According to PET-OMAD-S (machine-learned potential), orthorhombic Cd2SnS3 in Immm has a bulk elastic modulus of 73 GPa.
At the PBEsol+D3(BJ) level, tetragonal CuTlS2 in P-4m2 shows a bulk elastic modulus of 75 GPa.
According to r2SCAN, orthorhombic YZn4Ga2 in Cmmm (pressure: 5 GPa) has a bulk elastic modulus of 108 GPa.
According to PBEsol, monoclinic Pd8Sn3 in C2/m has a bulk elastic modulus of 171 GPa.
At the MACE-MPA-0+D3(BJ) (machine-learned potential) level, CsNa2AsO4 in I-42m shows a bulk elastic modulus of 46 GPa.
At the PBEsol level, monoclinic wolframite-type cupric tungstate (remark: not the ground state) shows a bulk elastic modulus of 118 GPa. Experiment gives CuWO4 (P-1) a bulk modulus of 139 GPa.
According to HSE06, tetragonal Ta2Ni2AlIn in P-4m2 has a bulk elastic modulus of 168 GPa.
At the PET-MAD-S 1.6+D3(BJ) (machine-learned potential) level, triclinic BaGe7P10 in P1 shows a bulk elastic modulus of 48 GPa.
According to SevenNet-0 (machine-learned potential), tetragonal ScAgSe2 in P-421m has a bulk elastic modulus of 55 GPa.
At the PBEsol level, tetragonal Ti10Mn8FeCo in I4/mmm shows a bulk elastic modulus of 201 GPa.
According to PBEsol, tetragonal Ga2AlP2As in I4/mmm (at the lattice parameters of In2AlP2As) has a bulk elastic modulus of 46 GPa.
According to PBEsol, rhombohedral La2FeTe in R-3m (at the lattice parameters of La2GaTe) has a bulk elastic modulus of 33 GPa.
According to PET-OMat-S (machine-learned potential), orthorhombic Ta3W3Mo2 in Immm has a bulk elastic modulus of 243 GPa.
According to SOGGA, monoclinic La3AsS3 in P21/m has a bulk elastic modulus of 65 GPa.
At the EAM (force field) level, tetragonal Fe7Co5PtNi in P4mm (remark: doubtful: it relaxed to a cell whose proportions differ from the given one's by over 8%) shows a bulk elastic modulus of 188 GPa.
At the EAM (force field) level, PtCu5 in P2/m shows a bulk elastic modulus of 140 GPa.
According to r2SCAN, trigonal Al4P2AsSb in P3m1 has a bulk elastic modulus of 75 GPa.
At the PET-OMAD-S (machine-learned potential) level, tetragonal Ca2Ir4ZnGe3 in P-4m2 shows a bulk elastic modulus of 141 GPa.
According to r2SCAN, orthorhombic TiRhCu2Ni2 in Imm2 has a bulk elastic modulus of 205 GPa.
At the MACE-MPA-0 (machine-learned potential) level, cubic W2CrMn in Fm-3m (at the lattice parameters of V2CrMn) shows a bulk elastic modulus of 502 GPa.
At the PET-OMAD-S (machine-learned potential) level, monoclinic Y3Pd2Mg4 in C2/m shows a bulk elastic modulus of 50 GPa.
According to PET-MAD-S 1.6 (machine-learned potential), hexagonal NaInSbH in P63mc has a bulk elastic modulus of 26 GPa.
According to PBEsol, Zr2AuNiCu2In2 in P-4m2 has a bulk elastic modulus of 142 GPa.
According to PBEsol+D3(BJ), NaAlS2 in P-3m1 has a bulk elastic modulus of 68 GPa.
According to PET-OMat-S (machine-learned potential), cubic MnCo2Al in Fm-3m has a bulk elastic modulus of 209 GPa.
According to PBEsol, tetragonal K2Na2PoS in P4/nmm has a bulk elastic modulus of 19 GPa.
At the PET-OMAD-S (machine-learned potential) level, TaNbC2 in C2/m (C2/m order) shows a bulk elastic modulus of 290 GPa.
According to Stillinger-Weber (force field), tetragonal HgZn4SSe4 in I-4m2 has a bulk elastic modulus of 66 GPa.
At the EAM (force field) level, orthorhombic Zr2Co2Cu in Immm (remark: doubtful: it relaxed to a cell whose proportions differ from the given one's by over 8%) shows a bulk elastic modulus of 139 GPa.
At the PET-OMat-S (machine-learned potential) level, tetragonal Co5Cu4 in I4/mmm shows a bulk elastic modulus of 174 GPa.
At the PET-MAD-S 1.6 (machine-learned potential) level, cubic Ba2Au6In in Fm-3m shows a bulk elastic modulus of 66 GPa.
At the MACE-MPA-0 (machine-learned potential) level, trigonal Cu5Co7 in P3m1 shows a bulk elastic modulus of 163 GPa.